DFT results

| formula | system | functional | remark | height of F above the clean surface's top atoms [Å] | distance from F to the nearest Si [Å] | distance from F to the nearest Ti [Å] | distance from F to the nearest other F of the layer [Å] | Bader charge of F [e] |
|---|---|---|---|---|---|---|---|---|
| transition state for diffusion of F into the Si/Ti-terminated C54-TiSi2(131) surface | axes a < b < c, the most weakly bound atom of an adsorbed layer of 5.4 F atoms/nm² (4 per cell), with the others left on the surface, between its most stable site up to 2.15 Å deep and that 2.15 to 4.3 Å deep | rev-vdW-DF2 | the saddle leads to a state with a displaced host atom | -3.27 | 1.74 | 2.04 | 5.91 | -0.98 |